Simulation summary

formula  symmetry  case  experiment  functional  calculated band gap [eV]
RbMgInCl6  P312  lattice fixed to that of RbMgBiCl6  -  DD-PBE0  7.15
gamma′-TiCo3  -  biaxial ε∥ = +0.75%, (001) plane  -  WC  0.00
Be2Zn2Se3S  Cm  -  -  hybrid DFT (HSE06)  3.50
NiMgGe  P4/nmm  lattice fixed to that of NiAlGe  -  DFT (LDA)  0.00
MgAlB4  P6/mmm  superlattice, 2/2 stacking  MgAlB4 (phase not stated): band gap = 0 eV (a metal, no gap)  HISS  0.00
LiCuS  Cmcm  -  LiCuS (phase not stated): optical gap = 2.5 eV (assuming forbidden direct transition, sputtered film, optical transmission and reflection)  DFT (r2SCAN)  1.31
Cu2TlGaSe4  I-42m  -  -  hybrid DFT (HSE06)  0.29
MgCd3S2Se2  R3m  at a pressure of 3 GPa  -  HISS  2.30